First-principles data

Compound	Space group	Theory	Result	experiment
Ni3Rh3Zn	R-3	r2SCAN	saturation magnetisation μ_0M_s 0.58 T; spin polarization ratio at the Fermi level -51 %	-
VFe2Rh5	Pbam	r2SCAN	saturation magnetisation μ_0M_s 0.97 T; spin polarization ratio at the Fermi level -33 %	-
Cu3MnGa2Se6	Fdd2	r2SCAN	saturation magnetisation μ_0M_s 0.18 T; spin polarization ratio at the Fermi level 98 %	-
Zr4Ni7Ge6	Im-3m	r2SCAN	saturation magnetisation μ_0M_s 0.16 T; spin polarization ratio at the Fermi level -13 %	-
CaLaNi10	Pmmm	r2SCAN	saturation magnetisation μ_0M_s 0.30 T; spin polarization ratio at the Fermi level -60 %	-
TlSn2VF8	P-1	r2SCAN+U	saturation magnetisation μ_0M_s 0.12 T	-
Y2Sc	I4/mmm	r2SCAN	saturation magnetisation μ_0M_s 0.085 T; spin polarization ratio at the Fermi level 36 %	-
MnPd4In3	P4/mmm	r2SCAN	saturation magnetisation μ_0M_s 0.38 T; spin polarization ratio at the Fermi level -10 %	-
Fe5Pt	Cmmm	r2SCAN	saturation magnetisation μ_0M_s 2.27 T; spin polarization ratio at the Fermi level -31 %	-
Tl3Y2PaS6	C2/m	r2SCAN+rVV10	saturation magnetisation μ_0M_s 0.052 T; spin polarization ratio at the Fermi level 25 %	-
KTcH2F8	P-1	r2SCAN+rVV10	saturation magnetisation μ_0M_s 0.15 T	-
CoNi	Pmmn	r2SCAN	saturation magnetisation μ_0M_s 1.42 T; spin polarization ratio at the Fermi level -57 %	CoNi (Fm-3m): saturation moment per atom = 1.2 μB (extrapolated to 0 K and infinite field, magnetic induction)
RbK4Pu3O12	Im-3m	r2SCAN	saturation magnetisation μ_0M_s 0.10 T	-
Sr5Cu2Ga	I4/mcm	r2SCAN	saturation magnetisation μ_0M_s 0.002 T; spin polarization ratio at the Fermi level -2 %	-
CeY2In3Te6	C2/m	r2SCAN+rVV10	saturation magnetisation μ_0M_s 0.028 T	-
WMoNi14	P4/mmm	r2SCAN	saturation magnetisation μ_0M_s 0.21 T; spin polarization ratio at the Fermi level -69 %	-